First-principles data

| Formula | Space group | Theory | Modulus of rigidity (G) [GPa] | Elastic modulus (E) [GPa] |
|---|---|---|---|---|
| Rh₃AgIn₄ | Im3̄m | r2SCAN+rVV10 | 29.3 | 82.6 |
| Pt₃SeS₂ | P4₂/mmc | r²SCAN | 31 | 88 |
| PaCoGe | Pnma | r²SCAN | 58 | 151 |
| Tm₂CrSbO₇ | Imma | r2SCAN+U | 118 | 295 |
| Y₄Ni₃ZrO₁₄ | R3̄m | r2SCAN+U | 110 | 279 |
| GeP₃ | R3̄m | r2SCAN+D4 | 41 | 100 |
| NaNi₃O₆ | C2/m | r2SCAN+U | 45 | 112 |
| AuGa | Pnma | r2SCAN+rVV10 | 30 | 81 |